First-principles data

When Cl substituting for Co at the Σ5 (310)[001] symmetric tilt grain boundary in fluorite CoSi2 (1.12 solute atoms/nm²) is calculated with RPBE (remark: not checked against measurements; a lower structure may exist), the segregation energy from the same sort of site in bulk CoSi2 (negative if bound) (most stable site) is -0.58 eV.